rhombohedral PtAu₄ (R-3m) by DFT (PBEsol) => DOS within ~0.4 eV of E_F 0.369 states/eV per atom
trigonal SnSi₂ (P3m1), neutral Sn vacancy defect (site 1 of 4), supercell of 36 atoms by DFT (r2SCAN) => DOS within ~0.4 eV of E_F 0.202 states/eV per atom
MoB2 (P63/mmc) by DFT (r2SCAN) => DOS within ~0.4 eV of E_F 0.271 states/eV per atom
orthorhombic YNiRh₄ (Cmmm) by DFT (PBE) => DOS within ~0.4 eV of E_F 1.338 states/eV per atom
Nb3CoNi7 (Cm) by DFT (PBE) => DOS within ~0.4 eV of E_F 0.683 states/eV per atom, E_mix (ref. Nb₃Co₈ and Nb₃Ni₈, both C2/m) -5.125 meV/atom
hexagonal Zr₆FeTe₂ (P-62m) by DFT (LDA) => DOS within ~0.4 eV of E_F 0.847 states/eV per atom
hexagonal CoNi (P-6m2) by DFT (r2SCAN) => DOS within ~0.4 eV of E_F 0.961 states/eV per atom, spin polarization near E_F -69.56 %, largest atomic spin magnetic moment 1.861 μB; vs experiment: CoNi (Fm-3m): ordered moment = 1.8 μB (for Co, neutron diffraction)
rocksalt ZrN, substitutional C on the N site, 1-in-16 replacement by r2SCAN+rVV10 => DOS within ~0.4 eV of E_F 0.307 states/eV per atom
rhombohedral Li₂ZrRh₄Bi (R-3m), neutral Li antisite on the Zr site, supercell of 32 atoms by DFT (PBE) => DOS within ~0.4 eV of E_F 0.404 states/eV per atom
PtCuAl3 (P-3m1), neutral Cu interstitial, 30-atom cell by LAK => DOS within ~0.4 eV of E_F 0.206 states/eV per atom
monoclinic Nb₄P₄SeS₃ (C2) by DFT (r2SCAN) (remark: doubtful: the average over energy may be far from the value at the Fermi level itself, and can even change the other way) => DOS within ~0.4 eV of E_F 0.470 states/eV per atom
NbWS2Te2 (P-6m2), neutral S vacancy, 24-atom cell by rev-vdW-DF2 (remark: doubtful) => DOS within ~0.4 eV of E_F 0.397 states/eV per atom
WTiNbVO8 (Pm) by DFT (LDA) => DOS within ~0.4 eV of E_F 0.503 states/eV per atom, spin polarization near E_F 30.40 %, largest atomic spin magnetic moment 1.115 μB
HfTiSi2 (Pmn21), neutral Ti vacancy, 32-atom cell by DFT (r2SCAN) => DOS within ~0.4 eV of E_F 0.381 states/eV per atom
rhombohedral AlTaCSi (R3m) by DFT (r2SCAN) => DOS within ~0.4 eV of E_F 0.260 states/eV per atom
hexagonal TaMoS₄ (P-6m2) by DFT (PBEsol) => DOS within ~0.4 eV of E_F 0.329 states/eV per atom
monoclinic TiTa₄VC₄ (C2/m), substitutional Mo on the Ta site (site 1 of 2), with 12.5% molybdenum by DFT (PBEsol) => DOS within ~0.4 eV of E_F 0.343 states/eV per atom
trigonal TiMoN₂ (P-3m1), neutral B interstitial defect, supercell of 36 atoms by DFT (r2SCAN) => DOS within ~0.4 eV of E_F 0.304 states/eV per atom
tetragonal HfTi₂N₃ (I4/mmm), substitutional Zr on the Ti site, with 10% zirconium by vdW-DF-cx => DOS within ~0.4 eV of E_F 0.374 states/eV per atom
tetragonal PdAuAg₆ (P4/mmm), neutral Pd antisite on the Au site, supercell of 32 atoms by WC => DOS within ~0.4 eV of E_F 0.261 states/eV per atom
orthorhombic TiTaSi₂ (Immm), substitutional Nb on the Ti site, 1-in-8 replacement by DFT (PBEsol) => DOS within ~0.4 eV of E_F 0.497 states/eV per atom
delta′-NbN (P6₃/mmc), substitutional Cl on the N site, 1-in-18 replacement by DFT (LDA) => DOS within ~0.4 eV of E_F 0.250 states/eV per atom
monoclinic Pd₂Ni₂AuIn₅ (Pm) by DFT (PBE) => DOS within ~0.4 eV of E_F 0.419 states/eV per atom
BaMoO3 (Cmmm), under +2% of biaxial strain in the (110) plane (on the ordered crystal's own axes) by SCAN => DOS within ~0.4 eV of E_F 0.410 states/eV per atom
rutile-type CrO₂, substitutional Ga on the Cr site, 1-in-8 replacement by DFT (r2SCAN) => DOS within ~0.4 eV of E_F 0.285 states/eV per atom, spin polarization near E_F 99.92 %, net spin magnetic moment per cell 13 μB, largest atomic spin magnetic moment 2.242 μB
tetragonal Ca₂Pb₃Sn₃ (P-4m2) by TPSS (remark: doubtful) => DOS within ~0.4 eV of E_F 0.487 states/eV per atom
orthorhombic ordered Ba₀.₅Ca₀.₅Al₄ (Cmmm), substitutional Rb on the Ba site, 1-in-4 replacement by WC => DOS within ~0.4 eV of E_F 0.288 states/eV per atom
Ta3AlC2 (P63/mmc), W substituting for Ta (6-fold site), 16.7% W by MS2 => DOS within ~0.4 eV of E_F 0.306 states/eV per atom
beta-TiBr₃ (P6₃/mcm) by PBE+D3(BJ) => DOS within ~0.4 eV of E_F 0.546 states/eV per atom, spin polarization near E_F 29.85 %, largest atomic spin magnetic moment 0.135 μB
hexagonal ScTaC₂ (P6₃/mmc), neutral Sc antisite on the Ta site, supercell of 32 atoms by DFT (PBEsol) => DOS within ~0.4 eV of E_F 0.218 states/eV per atom
trigonal TaNbN₂Br₂ (P3m1) by DFT (LDA) => DOS within ~0.4 eV of E_F 0.423 states/eV per atom, E_mix (ref. NbNBr and TaNBr, both P3m1) -17.82 meV/atom
orthorhombic TaNbAsP (Imm2) by r2SCAN+rVV10 => DOS within ~0.4 eV of E_F 0.193 states/eV per atom